DFT results

Within PET-OMat-S (machine-learned potential), RhCoAl2 (space group P4/mmm) is found to have an enthalpy of formation of -0.83 eV/atom. Within PBE+D3(BJ), NaBiS2 (space group R-3m) (remark: doubtful: it includes the strain energy of another functional's geometry) is found to have an enthalpy of formation of -0.89 eV/atom. Within PET-MAD-S 1.6 (machine-learned potential), orthorhombic zirconium ruthenium phosphide is found to have an enthalpy of formation of -1.24 eV/atom. Sn3Si2Ge3 (space group Cm) was studied in DFT (PBEsol) (remark: doubtful: it includes the strain energy of another functional's geometry), where its enthalpy of formation equals 0.14 eV/atom. Hf2ZrS6 (space group C2/m) was studied in DFT (PBE) (remark: doubtful: it includes the strain energy of another functional's geometry), where its enthalpy of formation equals -1.63 eV/atom. Bi8TeSe5 (space group P2/m) was studied in DFT (LDA) (remark: doubtful: it includes the strain energy of another functional's geometry), where its enthalpy of formation equals -0.22 eV/atom. Within PET-OMat-S (machine-learned potential), YAl2N3 (space group Cmc21) is found to have an enthalpy of formation of -1.48 eV/atom. Within DFT (PBE), Ag2NiSn (space group P4/nmm) (remark: doubtful: it includes the strain energy of another functional's geometry) is found to have an enthalpy of formation of 0.05 eV/atom. hafnium oxide (space group P42/nmc) was studied in WC (remark: doubtful: it includes the strain energy of another functional's geometry), where its enthalpy of formation equals -3.67 eV/atom. In the lab, HfO2 (phase not stated) shows a formation enthalpy of -271.5 kcal/mol (298 K). TaMoSe3Te (space group P3m1) was studied in DFT (LDA), where its enthalpy of formation equals -0.63 eV/atom. B3N2P (space group P3m1) was studied in DFT (LDA) (remark: doubtful: it includes the strain energy of another functional's geometry), where its enthalpy of formation equals -0.72 eV/atom. Li2HCl (space group R-3m) was studied in DFT (PBE) (remark: doubtful: it includes the strain energy of another functional's geometry), where its enthalpy of formation equals -1.05 eV/atom. A 2D form of MoSeTe (space group Pmn21) (1L nanosheet) was studied in PET-MAD-S 1.6+D3(BJ) (machine-learned potential), where its enthalpy of formation equals -0.38 eV/atom. SnGe (space group P63mc) was studied in DFT (LDA) (remark: doubtful: it includes the strain energy of another functional's geometry), where its enthalpy of formation equals 0.04 eV/atom. Within MACE-MPA-0+D3(BJ) (machine-learned potential), SiGeO4 (space group C2221) is found to have an enthalpy of formation of -2.39 eV/atom. Ga13C2 (space group R-3m) was studied in PBE+D3(BJ) (remark: doubtful: it includes the strain energy of another functional's geometry), where its enthalpy of formation equals 0.23 eV/atom.